DFT results

Within HSE06, the Pt-Au compound Pt₅Au₃ in R3̄m (remark: doubtful: it includes the strain energy of another functional's geometry) is found to have a heat of formation of 0.0 eV/atom.
CdHgS₂ (cadmium mercury sulfide) in Pna2₁ ((001)-plane biaxial strain: +1.5%, cell clamped out of plane) was studied in HSE06, where its computed smallest direct gap equals 1.242 eV, its direction-averaged hole mass m_h (harmonic mean) equals 0.287 m0, its strain-induced change in total energy equals 4.734 meV per atom and its mean in-plane stress (negative in compression) equals 1.908 GPa.
tetragonal ZnV₂O₄ was studied in PBEsol+DMFT, where its largest persistent d-electron local moment in the paramagnet equals 1.890 μ_B and its largest unscreened (instantaneous) d-shell local moment equals 2.131 μ_B.
Within B3PW91, Li₂AgAsI₆ in R3̄ (under an applied pressure of 2 GPa) is found to have a computed energy gap of 2.9 eV.